Computed values

r2SCAN+rVV10 gives a Br1 Ga1 S1(0 1 0) slab (space group Pmn2_1) an E_surf of 0.12 J m⁻².

r2SCAN gives Ca3Ag4I10 (space group P-1) a volume of 39.6 A^3/atom.

r2SCAN gives Sc2GeSiO2 (space group P-4m2) a bulk modulus B of 111 GPa.

Boltzmann equation in r2SCAN+rVV10 predicts that As1 Cu3 S3 (space group R3c) (temperature: 300) has a mean relative phonon linewidth at 300 K (BTE, r2SCAN) of 8.46 %.

r2SCAN predicts that Ag3 Mg1 (space group P4/mmm) has a shear modulus of elasticity of 28 GPa and a Young modulus of 75 GPa.

r2SCAN predicts that aluminum trichloride (space group Fddd) (temperature: 300) has a lattice thermal conductivity along the c axis at 300 K (BTE, r2SCAN) of 4.96 W/(m K) and a r2SCAN isotope effect P = (κ_pure − κ_nat)/κ_nat on the lattice thermal conductivity at 300 K of 1.3 %.

PBEsol predicts that HfNb6Mo5 (space group P4/mmm) has a bulk modulus B of 206 GPa.

r2SCAN+U gives Ba3Mn2O8 (space group R-3m) a theoretical density of 5.33 g/cm3 and a decomposition energy ΔE_d (compound minus competing phases) of 0 meV atom⁻¹. Experimentally, it has a density of 5.25 g/cm³.

r2SCAN+rVV10 gives RbCu3Se2 (space group C2/m) a shear modulus of elasticity of 18 GPa and a Young modulus of 48 GPa.

r2SCAN+U gives BiCuO2 (space group P21/c) (no spin) a volume of 15.8 A^3/atom.

r2SCAN gives O1 Sn2 Ti6 (space group P-3m1) an rms Fermi velocity of 1.85 10⁵ m/s, an a-axis plasma frequency of 1.78 eV, an unscreened plasma frequency along b of 1.78 eV and an unscreened plasma frequency along c of 2.40 eV.

isotropic Eliashberg theory in r2SCAN predicts that Cs1 Ni2 P2 (space group I4/mmm) has a superconducting critical temperature T_c (isotropic Migdal–Eliashberg, r2SCAN) of 1.2 K.

r2SCAN, from the optical spectrum predicts that C8 O6 V3 (space group P-31m) has a plasma frequency of the Drude term of 2.48 eV.

r2SCAN+U gives Ag1 Co2 Na1 O4 (space group P-3m1) a total magnetic moment per atom of 0.00 Bohr magnetons per atom.

r2SCAN predicts that Mo1 Re1 Si2 (space group P-6m2) has a theoretical density of 9.74 g/cm3, a cohesive energy per atom of 5.84 eV atom⁻¹ and a D(E_F) of 0.366 per eV per atom.

HSE06 gives BiMgSbTeO8 (space group C2) a theoretical minimum direct energy gap of 3.50 eV.

r2SCAN gives As4 Ga2 Mg1 Si1 (space group I-4) (carriers: electrons, per-atom: 0.1) (remark: the doped crystal may be unstable) a superconducting critical temperature T_c with 0.1 added electrons per atom in r2SCAN of 4.3 K, an anisotropic T_c at a doping of 0.1 electrons per atom (r2SCAN) of 4.4 K, a r2SCAN electron-phonon coupling constant λ at a doping of 0.1 electrons per atom of 0.69 and an ω_log (r2SCAN, electron doping of 0.1 e/atom) of 12.5 meV.

r2SCAN predicts that NaCaTi2W2Co4GeAs5 (space group Pm) (remark: the magnetic order is undecided) has a maximum local moment m_max of 0.41 Bohr magnetons, a net magnetization of 0.00 T, a magnitude of the spin polarization at the Fermi level of 0.00 % and an energy change from FM to the most stable non-FM ordering of -1 meV per magnetic atom.

a learned potential gives ordered Cd0.5Zn0.5Te0.5S0.5 (space group P3m1) (pair: Cd Zn) a lowest two-atom swap energy from a machine-learned potential (MLIP-relaxed cells, no DFT relaxation) of 0.20 eV and a ΔE of the lowest-energy other atomic arrangement vs. the reference crystal by machine-learning force field (minimal cells, or any cell if clearly more stable than the reference, MLFF-relaxed and not DFT-relaxed) of 36 meV atom⁻¹.

G₀W₀@r2SCAN predicts that Ca2Ta2O7 (space group Imma) (start: r²SCAN, carriers: holes) has a hole mass m_h at the G_0W_0 level (min. over directions) of 1.77 m_0, a G₀W₀ quasiparticle hole mass in the direction of largest mass of 5.61 m_0, an assured G0W0 hole DOS effective mass of 4.75 m_0, a p-type Fermi surface complexity factor N_v*K* from G0W0 of 2.5 and an assured hole complexity factor (G0W0) of 2.5.

r2SCAN gives Ca1 Te2 Y1 (space group P4/nmm) a total magnetic moment per atom of 0.00 Bohr magnetons per atom.

r2SCAN gives B3 Cu1 S3 Se1 (space group C2/m) a decomposition energy ΔE_d (compound minus competing phases) of 64 meV atom⁻¹.

r2SCAN+U gives Ni1 O7 P2 Zn1 (space group P2_1/c) a volume of 10.8 A^3/atom.

r2SCAN gives N1 Sc2 Se1 (space group P6_3/mmc) a charge-current spin polarization P_j (majority spin positive) of 0.00 %, a minimum directional plasma frequency of 1.03 eV, a max. eigenvalue of the ω_p tensor of 4.24 eV, a ρλ product of 16.2 10⁻¹⁶ Ω m², a ρ × λ (best axis) of 11.2 10⁻¹⁶ Ω m² and a resistivity–mean free path product along the least favorable axis of 155.0 10⁻¹⁶ Ω m².